DFT results

formula  symmetry  system  functional  result
Cr1 Mg2 O8 V3  #148  -  r2SCAN+U  Mg root mean square displacement (1D RMSD) at 298 K 0.070 Å; Cr root mean square displacement (1D RMSD) at 298 K 0.059 Å; V root mean square displacement (1D RMSD) at 298 K 0.062 Å; O root mean square displacement (1D RMSD) at 298 K 0.070 Å
alpha-Li₃BO₃  -  CB electrons  r2SCAN+SOC  Seebeck coefficient at 900 K and a carrier concentration of 1e+18 cm⁻³ -597 μV K⁻¹; Seebeck coefficient at 900 K and a carrier concentration of 1e+19 cm⁻³ -400 μV K⁻¹; Seebeck coefficient at 900 K and a carrier concentration of 1e+20 cm⁻³ -210 μV K⁻¹; Seebeck coefficient at 900 K and a carrier concentration of 1e+21 cm⁻³ -61 μV K⁻¹